Simulation summary

Formula	Symmetry	Case	measured	Method	Remark	Result
rocksalt ZrP	-	-	-	optB88-vdW	-	density of states within about 0.2 eV of the Fermi level 0.470 states/eV per atom; mean Fermi velocity 7.798 10⁵ m/s
B82 InNi2	-	-	-	MS2	doubtful	density of states within about 0.2 eV of the Fermi level 0.665 states/eV per atom
InAg3Au	R3m	-	-	rSCAN	doubtful	density of states within about 0.2 eV of the Fermi level 0.316 states/eV per atom
ZnSiN2	P-6m2	-	-	RPBE+D3	-	density of states within about 0.2 eV of the Fermi level 0.273 states/eV per atom; mean Fermi velocity 5.078 10⁵ m/s
Sn4Cu	Ccce	(010) in-plane biaxial strain of +3%	-	PBEsol	doubtful	density of states within about 0.2 eV of the Fermi level 0.474 states/eV per atom; energy relative to the unstrained cell 9.888 meV/atom
TiN	Fm-3m	constrained to the HfN lattice	unstrained TiN (Fm-3m): Young's modulus 340 GPa; unstrained TiN (cubic, Fm-3m): shear modulus 192 GPa, C11 625 GPa, C12 165 GPa	PBEsol	-	density of states within about 0.2 eV of the Fermi level 0.541 states/eV per atom; mean Fermi velocity 5.833 10⁵ m/s; shear modulus (Hill average) 103.6 GPa; Young's modulus (Hill average) 237.1 GPa; elastic constant C11 204.3 GPa; elastic constant C12 64.48 GPa
InGa2As2Bi	P3m1	-	-	PBEsol+D3(BJ)	-	density of states within about 0.2 eV of the Fermi level 0.172 states/eV per atom
SnCu2Ag	Pmn21	(001) in-plane biaxial strain of -1%	-	PBEsol	-	density of states within about 0.2 eV of the Fermi level 0.282 states/eV per atom; mean in-plane stress, positive in tension -1.420 GPa
α-Zr	P63/mmc	+1% uniaxial strain along [0001]	-	PBEsol	-	density of states within about 0.2 eV of the Fermi level 1.053 states/eV per atom; mean Fermi velocity 2.857 10⁵ m/s; energy relative to the unstrained cell 0.975 meV/atom; uniaxial stress, positive in tension 1.160 GPa
WTa4N5	P-6m2	uniaxial strain ε = -2% along [0001]	-	r2SCAN	-	density of states within about 0.2 eV of the Fermi level 0.192 states/eV per atom; energy relative to the unstrained cell 9.755 meV/atom; uniaxial stress, positive in tension -15.03 GPa
In2O	Pn-3m	at 2 GPa	-	WC	-	density of states within about 0.2 eV of the Fermi level 0.511 states/eV per atom
AlFe2W	Fm-3m	constrained to the NbFe2Al lattice	-	PBE	-	density of states within about 0.2 eV of the Fermi level 0.826 states/eV per atom; mean Fermi velocity 1.796 10⁵ m/s; spin polarisation near the Fermi level 89.98 %; shear modulus (Hill average) 53.85 GPa; Young's modulus (Hill average) 149.0 GPa; elastic constant C11 231.0 GPa